Calculated properties

Al9Sc2Y (space group P-3m1) / DFT (r2SCAN) / ΔE_f -0.45 eV atom⁻¹
Fe2O4Sr (space group P21), (110) facet / DFT (r2SCAN) (remark: may be polar) / surface energy σ 1.08 J m⁻²
Ge2Te3 (space group R-3m), (11-26) facet / DFT (r2SCAN) / surface energy σ 0.19 J m⁻²
O8SnZr3 (space group P1) / DFT (r2SCAN) / CBM effective mass 1.30 m_0